{"compound": "LiTaO3", "space_group": "Pnma", "method": "r2SCAN meta-GGA", "G [GPa]": 77, "Young's modulus of elasticity [GPa]": 179, "observed": "LiTaO3 (R3c): Young's modulus = 200 GPa (approximate value); LiTaO3 (trigonal, R3c): shear modulus = 92.02 GPa (298 K, Hill average of single-crystal elastic constants)"}
{"compound": "Na2ZrS3", "space_group": "C2/m", "method": "HSE06 hybrid DFT", "theoretical smallest direct gap [eV]": 2.83}
{"compound": "(102)-oriented ordered In0.5Ga0.5Bi surface", "space_group": "I-42d", "method": "DFT (PBEsol)", "surface energy γ [J m⁻²]": 0.4}
{"compound": "Ag2AlBS4", "space_group": "I-4", "method": "r²SCAN, without spin-orbit coupling, at 300 K", "electron density-of-states effective mass [mₑ]": 0.26, "m*_DOS,h [mₑ]": 2.76}
{"compound": "PbBi6O12", "space_group": "R-3", "method": "r2SCAN meta-GGA", "mean atomic volume [Å³/atom]": 15}
{"compound": "SrBi2O6", "space_group": "P-31m", "method": "r2SCAN meta-GGA", "highest zone-centre vibrational wavenumber excluding the longitudinal-optical (LO) shift [cm-1]": 577, "strongest IR peak intensity normalized to the sum of all IR intensities [%]": 57, "IR intensity of the strongest mode [km/mol per formula unit]": 3024, "volume-normalised total infrared band strength [km/mol per Å³]": 36.99, "frequency ω of the phonon with the highest infrared intensity [cm-1]": 440}
{"compound": "(321)-oriented Tl2BeSnTe4 surface", "space_group": "I-42m", "method": "r²SCAN+rVV10", "surface energy γ [J m⁻²]": 0.4}
{"compound": "Re3Ni4", "space_group": "I4/mmm", "system": "(103) surface, no spin", "method": "r2SCAN meta-GGA", "surface energy γ [J m⁻²]": 2.9}
{"compound": "Ruddlesden–Popper Sr3Ti2O7", "space_group": "I4/mmm", "method": "MPB, on r²SCAN with the gap of HSE06", "shortest wavelength with anomalous dispersion in a waveguide [nm]": 683}
{"compound": "(01-18)-oriented Sc4BS3 surface", "space_group": "R-3m", "method": "r2SCAN meta-GGA", "vacuum work function [eV]": 3.2}
{"compound": "SrY2O2", "space_group": "I4/mmm", "method": "r²SCAN+rVV10", "E_form [eV atom⁻¹]": -2.5}
{"compound": "LaAsO4", "space_group": "I41/a", "method": "DD-RSH-CAM with spin-orbit coupling", "theoretical lowest direct band-to-band transition energy minus band gap in DD-RSH-CAM [eV]": 0.00}
{"compound": "LaIrGeO", "space_group": "P4/nmm", "method": "Meep, on r²SCAN", "contrast for dense lines and spaces on the mask [%]": 98.7, "mask's best-focus shift between two pitches [nm]": 6.0}
{"compound": "Li2Cu7Ga3", "space_group": "I4/mmm", "method": "r²SCAN with the coupling to phonons", "linear specific heat coefficient at the r2SCAN level [mJ/(mol K²)]": 10.22}
{"compound": "K2NiF4-type CaNdAlO4", "space_group": "I4mm", "method": "HSE06 hybrid DFT", "BTE-calculated κ_latt in the direction of easiest heat flow at 300 K (DFT-HSE06) [W/(m K)]": 7.42}
{"compound": "BaAu2SiSe4", "space_group": "I222", "method": "HSE06 hybrid DFT", "theoretical bandgap energy [eV]": 1.6}
{"compound": "ordered CaTe0.25Se0.75", "space_group": "R3m", "method": "r2SCAN meta-GGA", "G [GPa]": 5, "Young's modulus of elasticity [GPa]": 14}
{"compound": "GaSiO3", "space_group": "P-31m", "method": "r²SCAN0", "net magnetization [μB per atom]": 0.0}
{"compound": "Mn5Co6Ga", "space_group": "P-3m1", "method": "r2SCAN meta-GGA", "E_form [eV atom⁻¹]": -0.2}
{"compound": "ordered ZnSnAs0.5P1.5", "space_group": "C2", "method": "r²SCANh", "static relative permittivity": 12}
{"compound": "NbSeSCl2", "space_group": "C2/m", "method": "r²SCAN+rVV10", "mean atomic volume [Å³/atom]": 23}
{"compound": "(112)-oriented ordered In0.5Al0.5P surface", "space_group": "P-4m2", "method": "r2SCAN meta-GGA", "IP [eV]": 5.7}
{"compound": "BiInS3", "space_group": "P21/m", "method": "r²SCAN's bands fitted to HSE06's (with spin-orbit coupling)", "HSE06+SOC band gap of the bands used [eV]": 1.39}
{"compound": "D022 VNi3", "space_group": "I4/mmm", "method": "revTPSS", "ρ [g/cc]": 8.77, "DOS(E_F) [per eV per atom]": 0.58}